Computed values

an SnS-type monolayer of SnS, at -1% biaxial strain, in a form with the cell's two metals shifted opposite ways, on the polar form's lattice by r2SCAN+rVV10 (remark: not checked against measurements) -> energy relative to the polar form 64.13 meV per 4-atom cell
monolayer GeSe in the SnS structure, nonpolar phase at the polar phase's lattice constants, under -4% biaxial strain by HSE06 on r2SCAN+rVV10 geometries (remark: not checked against measurements) -> energy relative to the polar form 334.78 meV per 4-atom cell